SnSi2 in C2/m, As substitutional on Sn (As(Sn)) (next to 1 Si and 3 Sn), 25% As by DFT-LDA → electronic density of states near the Fermi level (within about 0.4 eV) 0.263 states/eV per atom
SbVSe4 in P-6m2, Ti substitutional on vanadium (Ti(V)), under +2% of biaxial strain in the (0001) plane (on the ordered crystal's own axes), 1 in 4 by PET-OMat-S (machine-learned potential) (remark: doubtful: it includes the strain energy of another functional's geometry) → substitution energy -0.98 eV
PtAuSn4 in R-3m, Ga substitutional on Sn (Ga(Sn)) (10-fold site), 1 in 16 by GGA-PBE (remark: doubtful) → electronic density of states near the Fermi level (within about 0.4 eV) 0.455 states/eV per atom
W2S5O in I4/mmm by GGA-PBEsol → mean atomic volume 22.7 Å3/atom
SnGeSi4O12 in C2 by rigid-ion Morse (force field) → Voigt–Reuss–Hill shear modulus 21.95 GPa, Young's modulus E in the Hill approximation 51.57 GPa, highest zone-center phonon frequency of the computed cell 1063 cm-1, Poisson's ratio (Voigt–Reuss–Hill average) 0.174, vL (polycrystal) 4.150 km/s, polycrystalline transverse sound velocity 2.606 km/s
Be4Te3Se in P-43m by PBE+D3(BJ) (remark: doubtful: it includes the strain energy of another functional's geometry) → mixing energy relative to BeTe and BeSe in the F-43m structure 26.57 meV per atom
In3GaTe2Se2(100) in C2, 8.2 Å film by HSE06 hybrid DFT (remark: doubtful: the cells may differ in a second way, such as a distortion that only some of them made, so their differences needn't come from the stated change) → calculated band-gap energy 0.94 eV
MgZnCl4 in Pc by r2SCAN meta-GGA → electron effective mass 0.47 m_e